| Compound | Symmetry | System | Functional | Remark | Result | lab value |
|---|---|---|---|---|---|---|
| NaSc₂BiO₆ | No. 146 | - | TM | - | heat of formation -2.41 eV atom⁻¹ | - |
| FeIr₅ | No. 65 | - | DFT (r2SCAN) | - | volume per atom 14.0 Å^3/atom | - |
| Fe3Ga2Al | P4/mmm | - | AM05 | - | magnetization M 0.34 Bohr magnetons per atom | - |
| chalcopyrite CuGaTe₂ | No. 122 | - | PBEsol+D3 | - | theoretical Eg 0.50 eV | band gap 1.24 eV (chalcopyrite) |
| TaRh₂Ga | No. 123 | on the lattice of VRh2Ga | optB88-vdW | - | mean density of states in a window of roughly ±0.2 eV centred on EF 0.422 states/eV per atom; mean Fermi speed 6.823 10⁵ m/s | - |
| TiMo₃S₅Se₃ | No. 156 | - | r2SCAN+rVV10 | - | second-order elastic constant C33 51.23 GPa; second-order elastic constant C44 16.42 GPa; Poisson's ratio (Hill) 0.207 | - |
| YTlSe₃ | No. 160 | - | rev-vdW-DF2 | - | hole conductivity effective mass (directional harmonic mean) 0.490 mₑ; Hill shear modulus 15.20 GPa; E_VRH 39.72 GPa; second-order elastic constant C11 66.73 GPa; second-order elastic constant C12 27.08 GPa | - |
| Pb₂HfOS₃ | No. 71 | - | DFT (r2SCAN) | - | theoretical direct band gap 1.599 eV | - |
| Ag₂CdGeSeSTe₂ | No. 8 | - | DFT (r2SCAN) | - | volume per atom 28.3 Å^3/atom | - |
| AlGa₄NPAs₃ | No. 8 | - | DFT (r2SCAN) | - | heat of formation -0.41 eV atom⁻¹ | - |
| MnReRh4Al6 | I4/mmm | - | PET-OMat-S (machine-learned potential) | - | volume per atom 13.7 Å^3/atom | - |
| Hg₆ZnS₂Se₅ | No. 160 | +3.38% shear strain between [0001] and [1-100] | Stillinger-Weber (force field) | without LO-TO splitting | maximum zone-center phonon frequency (no LO-TO splitting) 340 cm^-1 | - |
| ordered Si₀.₅Ge₀.₅ | No. 166 | +0.75% biaxial strain in the (0001) plane | MACE-MPA-0 (machine-learned potential) | - | volume per atom 21.9 Å^3/atom | - |
| ordered Sr₀.₈Ca₀.₂Te | No. 139 | - | PET-OMat-S (machine-learned potential) | without LO-TO splitting | maximum zone-center phonon frequency (no LO-TO splitting) 166 cm^-1 | - |
| MgGa₄ | No. 87 | - | DFT (PBEsol) | - | ρ × λ parallel to the c axis 7.350 10⁻¹⁶ Ω m² | - |
| α-Co | No. 194 | - | DFT (PBEsol) | - | magnetization M 1.58 Bohr magnetons per atom | saturation moment per atom 1.72 μB (extrapolated to 0 K) |